ZnMg2I6 (No. 12) by SCAN0 => calculated smallest valence-to-conduction band gap at the same k-point 4.543 eV
BaSrCa3Te5 (Cm) by HSE06 hybrid DFT => calculated E_gap 2.2 eV
Al2Re3Si4 (No. 5) by r2SCAN meta-GGA => ⟨d⟩ from the Re site to its 10 NNs 2.615 angstrom
PtSe2I6 (No. 2) by rev-vdW-DF2 => shear modulus (VRH average) 6.76 GPa, modulus of elasticity (Hill average) 17.44 GPa, ν_VRH 0.290
BaCsCO3F (No. 187) by DFT-LDA => average high-frequency dielectric constant 2.569, direction-averaged n(0) 1.603, birefringence n∥ − n⊥ relative to the optic axis -0.109
Co3ScB2 (No. 191) by HSE12s => calculated E_gap 0.0 eV
Li2CrOCl5 (Cm) by SCAN (remark: doubtful: it includes the strain energy of another functional's geometry) => formation energy -1.5 eV atom⁻¹
ordered Cd0.25Hg0.25Zn0.5Se (No. 160) by Stillinger-Weber (force field) => volume per atom 25 Å^3/atom
TiRhAl6 (P4/mmm) by HISS => minimum optical phonon frequency ω_min at the Γ point (imaginary modes negative) 70.48 1/cm
Ta2Y4LaO12 (No. 8) by r2SCAN+D3(BJ)-ATM => volume per atom 14 Å^3/atom
HfWB2 (Amm2) by optB88-vdW => volume per atom 12 Å^3/atom
Al2CuV (No. 123) by HSE06 hybrid DFT (remark: without LO-TO splitting) => ω_max(Γ) 385 1/cm
monoclinic wolframite-type CuWO4 (P2/c), +3% biaxial strain in the (010) plane by r2SCAN meta-GGA (remark: not the ground state; doubtful: two programs disagree under PBEsol) => strain energy 12.15 meV per atom, mean in-plane stress σ∥ (positive = tensile) 5.685 GPa
ordered Ta0.25Nb0.75C (No. 221) by SCAN+rVV10 => formation energy -0.6 eV atom⁻¹
In3As2 (No. 164) by HSE03 (remark: without LO-TO splitting) => ω_max(Γ) 152 1/cm
Cd2MgS3 (No. 156) by HSE06 hybrid DFT => calculated E_gap 2.6 eV